Calculated properties

Task: estimate the rev-vdW-DF2//r2SCAN+rVV10 result for the reaction O-H* + SiH4 → O-SiH3* + H2 on amorphous HfO2 with 6.7 OH per nm² (1.19 nm² cell) (remark: r2SCAN+rVV10 missed its lab check on barriers; one patch of a glass that a learned potential made).
Answer: reaction barrier from the adsorbed state 0.86 eV and saddle-point energy relative to the isolated reactants 0.53 eV

Task: estimate the HSE06 ΔSCF on r2SCAN geometries result for a vacancy on the oxygen sublattice in β-gallia (charge 0, on the O site with 3 Ga at 1.84 to 1.94 Å, atom: Ga with 5 O at 1.90 to 2.03 Å, 2.1 Å from the defect) (remark: such values missed their lab check, which had only other elements).
Answer: ΔE_B(Ga 2p) relative to the same site in the perfect lattice 0.33 eV and Ga 2p XPS chemical shift vs. the mean of all gallium sites in the defect-free crystal 0.29 eV

Task: estimate the r2SCAN ΔSCF on r2SCAN+rVV10 geometries result for a C atom (in C7H18NSi, which has no bond to the surface; bonded to 2 H, N and C; one of 2 alike) of reacted trimethyl(pyrrolidino)silane (turned into C7H18NSi (with H from the slab, with no bond to the surface)) on TiN(111) with a complete O monolayer at the would-be N positions and 1/3 ML of H bound to O (adsorbed at an areal density of 1.08/nm²) (remark: not checked against measurements; an idealized termination; other products may be lower).
Answer: initial-state part of the C 1s shift (relative to C bonded to 2 H, N and C in gaseous SiMe3(NC4H8), after adding the adsorbate-free surface's work function) 1.54 eV

Task: estimate the HSE result for Ir on Ga's site in InGaZnO4 in P2/m (Ga and Zn ordered in rows, charge +1, spin 1/2, about Cs symmetry, nucleus: O with 1 Ga at 1.89 Å, 1 Ir at 1.94 Å and 1 Zn at 2.06 Å, 1.94 Å from the atom with the most spin, mean of 2 alike).
Answer: oxygen-17 hyperfine interaction tensor eigenvalue closest to zero -28.2 MHz, ¹⁷O principal hyperfine coupling constant (middle by magnitude) -32.5 MHz, principal component of A(¹⁷O) with the largest absolute value -74.5 MHz and core correction A_1c to the ¹⁷O Fermi-contact hyperfine coupling 9.65 MHz

Q: What does PW6B95-D3(BJ)//ωB97X-D3(BJ) give for the gas-phase addition MoOF4 + H2O → Mo(OH)2F4 (remark: not checked against measurements)?
A: The heat of reaction ΔH at 298 K is 37.7 kJ/mol.

Task: estimate the r2SCAN+rVV10 result for the band of the bend of OH bonded to Hf and Si (mixed with the bend of OH bonded to Si; motion of the slab's own bonds; 2 modes per cell) at the reacting site before the step Hf-O-H* + SiH3(NiPr2) → Hf-O-SiH3* + HNiPr2 (earlier: HfCl4 binds at O-H and loses Cl as HCl, then H2O replaces the grafted group's Cl with OH, releasing HCl (three times)) on Q³ α-cristobalite SiO2(101) surface (4.9 SiOH nm⁻²) (cell area 1.6 nm²) (remark: such values missed their lab check in r2SCAN+rVV10).
Answer: intensity-weighted average harmonic wavenumber 1005 cm-1

Task: estimate the r2SCAN on HSE06 geometries result for N on Si's site next to a vacancy of Si in diamond cubic Si in Fd-3m (charge 0, spin 1/2, about Cs symmetry, nucleus: Si with 4 Si at 2.35 to 2.37 Å, 3.82 Å from the atom with the most spin, mean of 2 alike) (remark: the isotropic part lacks core polarization).
Answer: isotropic part of the ²⁹Si hyperfine tensor -31.9 MHz and b(²⁹Si) (A∥ = a + 2b) -4.68 MHz

Task: estimate the CCSD(T)//ωB97X-D3(BJ) result for the gas-phase dissociative ionization e⁻ + GaH(AsH3) → GaH + AsH3⁺ + 2 e⁻ (remark: not checked against measurements).
Answer: 0 K thermochemical threshold energy 9.83 eV

Q: What does LAK + Boltzmann transport with a constant mean free path give for tetragonal YRu4Sn6 in I-42m, #121 (DFT-r2SCAN optimised crystal structure) (remark: the same calculation in r2SCAN missed its lab check)?
A: The ordinary low-field Hall coefficient R_H for B ∥ a at 295 K (negative for electrons) is 3.33 ×10⁻¹⁰ m³/C, the initial slope dρ_H/dB of the ordinary Hall resistivity at 295 K for B ∥ c (negative if electron-like) is 8.25 ×10⁻¹⁰ m³/C and the directional mean of the ordinary Hall coefficient for ω_cτ ≪ 1 at 295 K (R_H < 0 for electrons) is 4.97 ×10⁻¹⁰ m³/C.

Q: What does r2SCAN+rVV10 give for Sn(NMe2)4 adsorbed on Si0.5Ge0.5(100)-(2×1), with one H on each dimer atom (molecular adsorbate, areal density 0.82 nm⁻²) (remark: one random arrangement of the alloy; at best metastable, as a reacted form is lower in r2SCAN+rVV10)?
A: The slab deformation energy is 0.01 eV, the E_def(adsorbate) is 0.03 eV, the interaction energy of the deformed adsorbate and surface is -0.70 eV and the nonlocal dispersion contribution to the adsorption energy is -0.56 eV.

Q: What does r²SCAN give for an O atom (bonded to 1 Ga and 2 Zn at 1.78 to 1.96 Å) in amorphous In-Ga-Zn oxide (In:Ga:Zn = 2:1:2) (defect-free, quenched sample 2) (remark: such values missed their lab check; a learned potential made the glass)?
A: The ¹⁷O quadrupolar coupling constant C_Q is 5.28 MHz and the EFG asymmetry parameter η is 0.75.

Task: estimate the HSE result for C on O's site in MgO in Fm-3m (charge 0, spin 1, about D3d symmetry, nucleus: O with 6 Mg at 2.10 to 2.14 Å, 2.97 Å from the atom with the most spin, mean of 6 alike).
Answer: net p-electron spin within the atom's projector augmented-wave sphere 0.031 electrons

Task: estimate the rev-vdW-DF2//r2SCAN+rVV10 result for the reaction Ru(EtCp)2 → C14H17Ru* + H* (by C-H scission; Ru(EtCp)2 = bis(ethylcyclopentadienyl)ruthenium) at a full inhibitor layer of chlorotrimethylsilane (bound by SiMe3Cl → SiC3H8Cl* + ½ H2; 1.9 per nm²) on Ru(0001) (clean surface) (1.57 nm² supercell) (remark: not checked against measurements; other bonds change too; the inhibitors move aside, over an unknown barrier).
Answer: reaction energy to the adsorbed products, relative to the separated reactants -1.51 eV

Q: What does scalar-relativistic r2SCAN give for a two-atom system of uncharged Zn and Sb in free space (lowest unrestricted SCF solution located)?
A: The ⟨S²⟩ at 2.2 Å is 0.76, the ⟨S²⟩ at 2.4 Å is 3.76 and the ⟨S²⟩ at 2.6 Å is 3.77.

Task: estimate the r²SCAN result for C in Fd-3m (under a constant hydrostatic tension of 2 GPa, in tension along [111], other stresses relaxed, stress and strain counted from the hydrostatic state).
Answer: ε_trans (⊥ load, ⊥ [1-10]) at ε_axial = +13.8% -0.5 % and ε_trans (⊥ load, ⊥ [1-10]) at ε_axial = +15% -0.8 %

Q: What does a collision-limit estimate on CCSD(T)//PBE0-D3(BJ) give for the gas-phase reaction InH2(nPr) → InH2 + nPr (remark: not checked against measurements)?
A: The log10 of the upper limit to the high-pressure-limit rate constant (s⁻¹) at 200 °C is -9.6, the log10 of the upper limit to the high-pressure-limit rate constant (s⁻¹) at 300 °C is -4.7 and the log10 of the upper limit to the high-pressure-limit rate constant (s⁻¹) at 400 °C is -1.3.

Q: What does ωB97M-V/SMD//B3LYP-D4 with no outer waters give for [CoF2(H2O)4] in water (octahedral quartet, three unpaired electrons)?
A: The E_HOMO is -9.206 eV, the LUMO energy (may be a diffuse state) is 0.614 eV, the ΔG_solv (implicit solvent) is -172.2 kJ/mol and the electric dipole moment (μ) is 6.19 D.

Q: What does ωB97M-V//PBE0-D3(BJ) give for the gas-phase reaction MnCp(CO)2(py) → MnCp(CO)2 + pyridine (py: pyridine) (remark: this method missed its lab check; unsure, as CCSD(T) disagrees; a ground state's spin is unsure)?
A: The bond dissociation enthalpy, ΔH_298 is 117.6 kJ/mol, the reaction free energy at 298 K and 1 bar is 57 kJ/mol, the reaction free energy at 500 K and 1 bar is 14 kJ/mol and the reaction free energy at 700 K and 1 bar is -28 kJ/mol.

Task: estimate the r²SCAN result for slip by 1/6[11-2] on (111) in ZnTe in F-43m (in the glide set, under 3% tensile strain along the plane's normal, counting the work against that constant stress) (remark: not checked against measurements).
Answer: γ_us (normal relaxation only) 539 mJ/m², fraction of the full slip at which the generalized stacking fault energy peaks, relaxed only along the normal 0.5, theoretical shear strength from the maximum slope of the γ-surface slip path, with relaxation only perpendicular to the slip plane 7.39 GPa and generalized stacking fault energy (GSFE) at the end of the slip path, relaxed only normal to the fault plane 18.2 mJ/m²

Task: estimate the r²SCAN result for amorphous indium gallium oxide (1:2 In:Ga) with one O replaced by N (on O site, pre-defect bond distances to Ga/In/In = 1.82/2.10/2.21 Å) (remark: a learned potential made the glass; not checked against measurements, and a related check on crystals missed; the RPA puts such levels lower in energy; one site in one model).
Answer: trap depth E_c − E_t (+/−) 1.03 eV

Q: What does r2SCAN with HSE06 band edges give for a gadolinium substitutional in germanium (remark: an unsure finite-size correction; not converged with the cell's size; spin-orbit coupling matters here, and is left out; a charge may not be stable; this method missed its lab check; 4f levels left out)?
A: The trap level E_t − E_v (+/−) is 0.11 eV and the trap depth E_c − E_t (+/−) is 0.65 eV.

Task: estimate the a collision-limit estimate on CCSD(T)//PBE0-D3(BJ) result for the gas-phase reaction Hf(NEt2)(OMe)3 → Hf(OMe)3 + NEt2 (remark: not checked against measurements).
Answer: log10 of the upper limit to the high-pressure-limit rate constant (s⁻¹) at 200 °C -20.6, log10 of the upper limit to the high-pressure-limit rate constant (s⁻¹) at 300 °C -13.3 and log10 of the upper limit to the high-pressure-limit rate constant (s⁻¹) at 400 °C -8.1

Q: What does r2SCAN+rVV10 give for the Mo/o-Hf0.5Zr0.5O2/Mo stack in short circuit ((001)-oriented Pca2_1 film, (110)-oriented metal) (8 cation planes, ordered cation sublattice, film's in-plane lattice imposed on bcc Mo, abrupt monodomain model, top interface with Y on all outermost cation sites and a deficit of 1/2 O per such site, P (from cubic fluorite) pointing away from the bottom interface) (remark: the same calculation in HSE06 missed its lab check)?
A: The electron SBH at the interface on the tail side of the polarization vector is 1.48 eV, the conduction-band offset from the electrode Fermi level (P toward the interface) is 0.86 eV, the hole Schottky barrier height with polarization pointing away from the interface is 3.10 eV and the hole Schottky barrier height with polarization pointing toward the interface is 3.72 eV.

Q: What does rev-vdW-DF2 give for the sublimation of crystalline WOCl4 as intact molecules (chain structure, space group I4, 1 formula unit per primitive cell) (remark: this method missed its lab check on differences between like compounds)?
A: The vibrational zero-point energy of the vapour relative to the solid is -3.0 kJ/mol.